We ran SCAN on tetragonal CuSr2 (I4/mcm) (on the lattice of Sr2Au) and found that its DOS near EF (about ±0.2 eV) is 0.790 states/eV per atom.
We ran PBEsol on cubic AlVNb6 (Pm-3) and found that its DOS near EF (about ±0.2 eV) is 1.039 states/eV per atom, its VRH shear modulus G is 70.42 GPa, its Hill-averaged Young's modulus is 186.8 GPa, its C11 is 291.6 GPa, its C12 is 123.7 GPa and its C44 is 62.62 GPa.
We ran PBEsol on tetragonal Ag5Ti (P4/mmm) and found that its DOS near EF (about ±0.2 eV) is 0.675 states/eV per atom, its VRH shear modulus G is 30.09 GPa, its Hill-averaged Young's modulus is 83.40 GPa, its C11 is 151.1 GPa, its C12 is 96.80 GPa and its C13 is 114.1 GPa.
When Lu2N (R-3m) (on the lattice of Y2N) is calculated with vdW-DF-cx, the DOS near EF (about ±0.2 eV) is 0.839 states/eV per atom.
When cubic Zn4MoZr (F-43m) (-0.5% biaxial strain in the (111) plane) is calculated with r²SCAN, the DOS near EF (about ±0.2 eV) is 0.403 states/eV per atom, the strain energy is 0.686 meV atom⁻¹ and the direction-averaged in-plane stress σip (positive for tension) is -1.512 GPa.
When monoclinic Ru3W5 (Pm) (on the lattice of W5Mo3) is calculated with LDA, the DOS near EF (about ±0.2 eV) is 0.906 states/eV per atom.
We ran PBEsol on orthorhombic PtTa (Pmma) (+2% uniaxial strain along [001]) and found that its DOS near EF (about ±0.2 eV) is 0.831 states/eV per atom, its average Fermi velocity is 3.844 10⁵ m/s, its strain energy is 6.713 meV atom⁻¹ and its uniaxial stress (tension positive) is 6.657 GPa.
We ran PBEsol on tetragonal AgEuSeF (P4/nmm) (+3% uniaxial strain along [110], other dimensions held) and found that its DOS near EF (about ±0.2 eV) is 2.710 states/eV per atom, its spin polarization near EF is 98.78 %, its largest local spin magnetic moment μ_spin is 6.727 Bohr magnetons, its strain energy is 5.483 meV atom⁻¹ and its uniaxial stress (tension positive) is 2.906 GPa.
When tetragonal AgZnCaSi2 (I-4m2) is calculated with PBEsol, the DOS near EF (about ±0.2 eV) is 0.202 states/eV per atom, the VRH shear modulus G is 50.10 GPa, the Hill-averaged Young's modulus is 125.5 GPa, the C11 is 148.3 GPa, the C12 is 37.70 GPa and the C13 is 55.19 GPa.
When full-Heusler AlNi2Mn is calculated with AM05, the DOS near EF (about ±0.2 eV) is 0.682 states/eV per atom, the average Fermi velocity is 4.214 10⁵ m/s, the spin polarization near EF is -32.20 % and the largest local spin magnetic moment μ_spin is 3.237 Bohr magnetons.
When tetragonal SnScTe (P4/nmm) (+0.5% biaxial strain in the (001) plane) is calculated with r²SCAN, the DOS near EF (about ±0.2 eV) is 0.465 states/eV per atom, the strain energy is 0.679 meV atom⁻¹ and the direction-averaged in-plane stress σip (positive for tension) is 0.773 GPa.
When rhombohedral tantalum ditelluride (R3m) is calculated with rVV10, the DOS near EF (about ±0.2 eV) is 0.941 states/eV per atom and the average Fermi velocity is 2.558 10⁵ m/s.
We ran HSE06 on cubic AgLiMg2 (Fm-3m) and found that its DOS near EF (about ±0.2 eV) is 0.296 states/eV per atom and its average Fermi velocity is 11.92 10⁵ m/s.
We ran HSE06 on cubic Pt7Sb (Fm-3m) and found that its DOS near EF (about ±0.2 eV) is 0.799 states/eV per atom.
We ran r2SCAN+rVV10 on monoclinic W2TaCN2 (C2) (at 5 GPa) and found that its DOS near EF (about ±0.2 eV) is 0.303 states/eV per atom.
We ran HSE06 on tetragonal Pt2MnHf (I4/mmm) and found that its DOS near EF (about ±0.2 eV) is 0.305 states/eV per atom, its spin polarization near EF is -12.56 % and its largest local spin magnetic moment μ_spin is 4.395 Bohr magnetons.